Computed values

crystal & case & functional & Ga–O_LG distance (LG: leaving group) [angstrom] \\
\hline
initial intermediate of the aqueous cleavage of the Ga-O bond in Ga(OH)F(H2O)-OGa(OH)2(H2O), a cluster model for Ga2O3, by H2O2 with its O-O bond intact & 3 further explicit waters, etchant at 1 mol/L, a path on which the metal first binds the new group; at this point: with the bond whole and a new group other than water on the metal & B3LYP-D4/C-PCM & 1.978 \\